trigonal Al1 B5 Sb6 in P3m1, no. 156 / HSE06 / calculated VBM–CBM gap 0.00 eV
defect chalcopyrite zinc indium selenide, +2% biaxial (001) strain at constant perpendicular cell length / PBEsol / lowest zone-center optical phonon frequency (negative if imaginary) 65.53 cm-1
orthorhombic Al1 B4 In1 Mn4 in Cmmm, no. 65, ferromagnetic (100) planes stacked antiferromagnetically / PBEsol / mass per unit volume 7.013 g/cm^3 / average nearest-neighbor distance 2.021 Å
Hf2N in P42/mnm, -1.2% biaxial strain in the (110) plane / PET-OMat-S (machine-learned potential) / mean atomic volume 15.3 Å3/atom
rhombohedral C7 Ge1 Si6 in R3m, no. 160 / PBE / electron effective mass 0.41 m_e
SrLa in Cmmm / PBEsol / mass per unit volume 4.549 g/cm^3 / average nearest-neighbor distance 3.716 Å / lattice constant a 4.151 Å / unit-cell edge length b 6.164 Å / unit-cell parameter c 6.463 Å / average La-site bond length (8 nearest neighbors) 3.778 Å
HfTiO4 in Cmmm / LDA / calculated VBM–CBM gap 2.12 eV; vs experiment: HfTiO4 (orthorhombic, Pbcn): optical gap = 3.42 eV (nanostructure, nanocrystalline sputtered film, allowed indirect transition, optical transmission)
orthorhombic zirconium titanate in Cmmm, no. 65, +1.6% biaxial (100) strain at constant perpendicular cell length / LDA / strain energy per atom 10.60 meV/atom / average in-plane stress (σxx + σyy)/2 (tensile > 0) 9.043 GPa
hexagonal Mo1 S4 V1 in P-6m2, no. 187, P = 1 GPa / vdW-DF-cx / mean atomic volume 16.9 Å3/atom
tetragonal Hf1 N3 Ti2 in I4/mmm, no. 139, biaxially strained by +2.4% in the (100) plane / PBE / electronic DOS in a window of about ±0.2 eV centered on the Fermi energy 0.376 states/eV per atom / strain energy per atom 18.48 meV/atom / average in-plane stress (σxx + σyy)/2 (tensile > 0) 11.58 GPa
BaPbZr2O6 in Pmm2, -1.5% biaxial strain in the (100) plane / HSE06 / calculated VBM–CBM gap 4.88 eV
HgMn5Se2Te4 in P3m1 / PET-OMat-S (machine-learned potential) / stiffness matrix element C44 9.98 GPa / Poisson's ratio (Voigt–Reuss–Hill average) 0.363 / longitudinal acoustic velocity (polycrystalline average) 3.093 km/s / transverse sound velocity vt of the polycrystalline aggregate 1.435 km/s / θD from the mean sound velocity 153.4 K
rhombohedral Cd1 In1 O4 Sc1 in R3m, no. 160, P = 7.5 GPa / PBEsol / electron effective mass 0.25 m_e
tetragonal In1 N5 Sc4 in I4/mmm, no. 139 / r2SCAN / calculated smallest direct gap 0.610 eV
2D layered cesium antimony iodide, biaxially strained by +1.6% in the (0001) plane / SevenNet-l3i5 (machine-learned potential) / strain energy per atom 0.739 meV/atom / average in-plane stress (σxx + σyy)/2 (tensile > 0) 0.138 GPa
trigonal Au1 Cu1 Sn2 in P3m1, no. 156, biaxially strained by -1.2% in the (0001) plane / PBEsol / calculated VBM–CBM gap 0.00 eV